Simulation summary

Crystal, Space group, Case, Method, V/N [Å³/atom]
YScAl2N4, "P2/m, #10", "biaxial ε_∥ = +3.6%, (001) plane", PET-MAD-S 1.6 (machine-learned potential), 11
AlGaP2, P-4m2, 1 + 1 superlattice, OFR2, 20
Na2BaP2, "I4/mmm, #139", -, PET-OMAD-S (machine-learned potential), 24
Rb2AgRhH6, P-3m1, -3% biaxial strain in the (0001) plane, r2SCAN+D3(BJ)-ATM, 15